crystal	space group	case	theory	remark	result
SiO2(101) (α-cristobalite, 4.9 single silanols/nm²)	-	reaction O-Ti(OEt)3* + H2O → O-Ti(OH)(OEt)2* + EtOH (co-reactant's ligand exchange; following O-H* + Ti(OEt)4 → O-Ti(OEt)3* + EtOH; the grafted Ti is bonded to one O of the surface), 1.63 nm² cell	HSE06-D3(BJ)//r²SCAN+rVV10	-	calculated E_gap (thin slab, incl. surface states, before reaction) 5.83 eV; highest occupied level of the slab relative to the vacuum level before the reaction -7.62 eV; slab LUMO energy relative to vacuum before the reaction step -1.79 eV; calculated thin-slab Eg at the TS including surface states 5.71 eV; calculated thin-slab Eg including surface states after reaction and desorption of any gaseous byproduct 6.32 eV; slab HOMO energy vs. vacuum after reaction (any gas-phase product removed) -8.02 eV
unsupported (110) nanosheet comprising 8 cationic layers of orthorhombic Pca21-Hf0.5Zr0.5O2	-	polar axis c, Hf and Zr in alternate planes, with 1 × (O added as a peroxide) on each face per 37 Å² cell	HSE06 on r²SCAN+rVV10 geometries	this method missed its lab check; the k-mesh can miss a band edge	ionization energy (IE) from the bulk VBM to the mean vacuum level of the two faces 8.15 eV
the reaction Mo((CH3)3CNH)((CH3)3CN)N* → Mo((CH3)3CN)2N* + H* on Mo/N-terminated β-Mo2N(001)	-	-	rev-vdW-DF2	the program warned about an electronic state; the barrier may be far too high, as the path may not begin at the reactant's lowest pose	N-H bond length in the transition state (breaking bond) 1.45 Å; abs(ν_imag) at the TS, rigid slab 1221 cm^-1; Bader charge on the adsorbate in the transition state (net) -1.46 e; ZPE correction to the forward barrier -0.20 eV
gas-phase dissociative electron attachment e⁻ + Hf(allyl)(NMe2)3 → Hf(NMe2)3 + allyl⁻	-	-	r²SCAN-D4//ωB97X-D3(BJ)	not checked against measurements	minimum energy thermochemically required for the reaction at 0 K 2.42 eV
heavily Ge-doped diamond (Fd-3m, doping concentration 5.5 × 10²¹ cm⁻³, 3.12% of C lattice sites)	-	periodic array of neutral dopants, at the undoped r2SCAN lattice, no spin-orbit coupling	HSE06 on r²SCAN geometries	not checked against measurements	cell volume times rms matrix element of the dopant potential between conduction states separated by 1.25 Å⁻¹ and lying 0.34 eV from the band edge 23 eV Å³
the gas-phase abstraction Co(Me-amd)2 + H → Co(CH3NC(CH3)NCH2)(Me-amd) + H2	-	Me-amd: N,N'-dimethylacetamidinate	ωB97X-D3(BJ)	-	r(H-H) for the newly formed bond in product 2 0.76 Å; bond order (Mayer) of the H-H bond created in the second product 1.00
sp²-bonded a-BN	-	reaction B-N + H2S → B-SH + H-N of one molecule with one B-N bond, at one 1.41 Å bond picked for a low transition state, with the attacked B bonded to 3 N, and the leaving N to 3 B at angles of 112° and 123° to the bond, in the product	r²SCAN+rVV10	the glass is a bond-switching model; other bonds change too; the attacked bond doesn't fully break	d(B–N) between the attacked and leaving atoms 1.52 Å; distance from the molecule-derived S to the attacked B site 2.08 Å; internuclear distance r from the transferred H to the S of the attacking molecule 2.49 Å; distance d(N–H) between the leaving and transferred atoms 1.02 Å
In-Ga-Zn oxide (amorphous, 3:1:2 metal atomic ratio)	-	O atom (bonded to 1 In, 1 Ga and 1 Zn; 2.90 Å from the defect) at an O vacancy with one H 4.4 Å away (charge -1; as H on metal; the missing O was bonded to 3 In; the metals nearest to the vacant site are In at 1.5 Å, In at 2.2 Å, Ga at 2.5 Å, In at 2.7 Å and In at 3.5 Å)	r2SCAN	not checked against measurements; a learned potential made the glass; it may ionize in a larger cell; metals trap two of the electrons, and in HSE06 such forms are almost never as stable as charge +1; includes a lasting rearrangement of the glass; without the cell's charged background, about 0.2 eV higher per unit of positive charge; with the core hole its sign may differ	initial-state contribution to the O 1s binding energy shift from the average over O atoms in the defect-free film -0.35 eV; initial-state O 1s core-level binding energy shift relative to the same atom in the defect-free structure -0.01 eV
amorphous gallium-zinc oxide (1:2 Ga:Zn)	-	O atom (bonded to 1 Ga and 3 Zn at 1.93 to 2.07 Å), defect-free, quenched sample 7	LAK on r²SCAN geometries	such values missed their lab check; a learned potential made the glass	electric quadrupole coupling constant C_Q of the O-17 nucleus -1.39 MHz
tetragonal AlN2Ti	I41/amd	migration of the Ga_N–V_N pair, an ordered alloy	optB86b-vdW on r²SCAN geometries	not checked against measurements; activation energies built on it missed their lab check	migration energy for three-dimensional diffusion 3.54 eV; E_saddle,max (solute hops) − E_min (solute–vacancy pair) 0.90 eV
Pca2_1 Hf0.5Zr0.5O2(111) ferroelectric capacitor with Rh(111) electrodes under short-circuit boundary conditions	-	6 cation planes thick, ordered alloy, fcc Rh strained to fit the film, abrupt single-domain model, polarization counted from cubic fluorite, with 1/2 O removed for each outermost cation at its top interface	r²SCAN+rVV10	not checked against measurements	difference in average electron barrier height of the two interfaces (polarization up minus down) -0.04 eV; ΔE (Pup state minus P_down state) -0.05 J/m²; top-electrode voltage needed to cancel the built-in energy bias between the two polarities, to first order 0.08 V
gaseous CF3CH2I	-	name: 1,1,1-trifluoro-2-iodoethane	binary-encounter-Bethe (BEB) theory on Hartree-Fock orbitals with an ωB97M-V threshold	this method missed its lab check	σ_max (total electron-impact ionization) 11.1 Å²
additional Ba atom in porous low-k organosilicate (SiCOH) containing two CH3 groups for every three Si	-	charge 0, mean over cells' lowest sites	DD-PBE0 on r²SCAN geometries	not checked against measurements; the glass is a bond-switching model	E_sol (ref. free Ba atom) -1.41 eV
cubic ordered Ga0.75Al0.25P	P-43m	Cr-on-Al substitution (Cr_Al), an ordered alloy	r²SCAN with HSE06 band edges	less sure for a partly filled d or f shell; this method missed its lab check	ε(+1/0) − Ev 0.61 eV; Ec − ε(+1/0) 1.67 eV; ε(0/−1) − Ev 1.37 eV; Ec − ε(0/−1) 0.91 eV
clean Cu(100)	-	surface Cu atom (bonded to 8 Cu, and to Br of the adsorbate; level with the adsorbate-free surface's top heavy atom; one of 4 alike) beside reacted HBr (split into Br (on Cu) and H (on Cu)), coverage 0.99 per nm²	PBEsol ΔSCF on r²SCAN+rVV10 geometries	other products may be lower	BE(Cu 2p3/2) relative to the Fermi edge with single-line experimental calibration 932.54 eV; ΔEB(Cu 2p3/2) relative to the substrate line -0.27 eV
beta-Ga2O3	C2/m	N–Zr defect pair (N_O–Zr_Ga), charge 0, on the O site with 4 Ga at 1.87 to 2.07 Å and the Ga site with 6 O at 1.94 to 2.07 Å	r2SCAN	such values missed their lab check	initial-state O 1s BE shift vs. pristine bulk (one atom, 2.2 Å from defect center) 0.12 eV; initial-state O 1s BE shift vs. pristine bulk (one atom, 2.3 Å from defect center) -0.23 eV; initial-state O 1s BE shift vs. pristine bulk (one atom, 2.4 Å from defect center) 0.22 eV; initial-state O 1s BE shift vs. pristine bulk (one atom, 2.5 Å from defect center) -0.03 eV; initial-state O 1s BE shift vs. pristine bulk (one atom, 3.0 Å from defect center) -0.27 eV; initial-state O 1s core-level binding energy shift relative to the pristine crystal, averaged over 3 atoms at 3.1 Å from the defect center (lower value of 2 inequivalent site types at that distance) -0.07 eV